First-principles data

orthorhombic KI (potassium iodide) (Cmcm, no. 63) by DFT (r2SCAN) => magnetic moment per atom 0.00 Bohr magnetons per atom